First-principles data

According to r2SCAN, Al at the Σ9 (114)[1-10] symmetric tilt grain boundary in fcc Ir (substituting for Ir 2.7 Å from the boundary plane, one solute atom per 1.25 nm²) (remark: this method missed its lab check) has a segregation energy from a substitutional site in bulk Ir (negative if bound) of -0.21 eV.